First-principles data

bond scission in Ta(NH3)I3* to give TaI3* and NH3* on the N-terminated ε-TaN(10-11) slab | harmonic transition-state theory on optB88-vdW//rev-vdW-DF2 (remark: the same calculation in rev-vdW-DF2 missed its lab check on barriers; only an estimate, as no saddle converged) | base-10 logarithm of the forward reaction rate constant in s⁻¹ at 200 °C 6.7 | base-10 logarithm of the forward reaction rate constant in s⁻¹ at 300 °C 8.0 | base-10 logarithm of the forward reaction rate constant in s⁻¹ at 400 °C 8.9 | 300 °C reverse rate constant per site at unit coverages, log10(k/s⁻¹) 1.8